Calculated properties

FePtNi6 [P4/mmm, tetragonal] / MACE-MPA-0 (machine-learned potential) / volume per atom: 12 Å^3/atom
TiMnS4 [P21/c] / DFT (LDA) (remark: doubtful) / volume per atom: 15 Å^3/atom